| Crystal | Symmetry | System | Theory | Remark | Result |
|---|---|---|---|---|---|
| MoRuNiAl | P4mm | - | DFT (PBEsol) | - | second-order elastic constant C13 191.7 GPa; second-order elastic constant C33 291.0 GPa; second-order elastic constant C44 149.2 GPa; Drude ħω_p (rms average over x, y and z) 4.848 eV; intraband plasma energy for polarisation parallel to the basal plane 5.363 eV; ħω_p,c 3.602 eV |
| Ta2VN3 | P-6m2 | - | DFT (PBEsol) | - | volume 9.9 Å^3/atom |
| rock-salt MgS | - | - | PBEsol+D3 | - | computed energy gap 2.76 eV |
| A15 Nb3Si | Pm-3n | - | DFT (LDA) | doubtful: it includes the strain energy of another functional's geometry | enthalpy of formation -0.41 eV atom⁻¹ |
| HfZrCAs | P4/mmm | - | DFT (PBE) | without LO-TO splitting | highest Γ-point phonon frequency 372 cm^-1 |
| Ni3Si | Pm-3m | -0.8% uniaxial strain along [110] | GFN1-xTB (tight binding) | - | elastic strain energy 0.082 meV atom⁻¹; uniaxial stress σ (positive in tension) -0.433 GPa |
| LuTi3H8 | Pm-3m | - | DFT (PBE) | - | bulk modulus B_0 124 GPa |
| Li2CaPbO4 | I-42m | - | DFT (PBEsol) | - | lowest optical phonon frequency at Γ (imaginary shown as negative) 174.8 cm^-1; relative permittivity ε_r (electronic contribution, averaged over directions) 4.658; directionally averaged long-wavelength refractive index 2.158 |